According to HSE06+D3, EuMnO3 (Pnma) has a theoretical lowest direct bandgap of 2.03 eV.
According to rev-vdW-DF2, Mg2Si (Fm-3m) has a theoretical lowest direct bandgap of 1.89 eV. Experimentally, Mg2Si (Fm-3m) has a smallest direct gap of 2.27 eV (antifluorite, E0 transition at k = 0, tentative assignment, electroreflectance).